{"formula": "uncoated RuAl(110) substrate", "case": "ordered monolayer of the carboxylic acid C12H24O3 (R-COOH → RCOO* + ½ H2, R = 11-hydroxyundecyl), 3.99 molecules/nm², 1 per cell", "xc": "BEEF-vdW on rev-vdW-DF2 geometries", "remark": "this kind of calculation missed its lab check; r2SCAN+rVV10's magnetism here may be an artefact; such changes were mostly too negative", "ΔΦ [eV]": -0.93}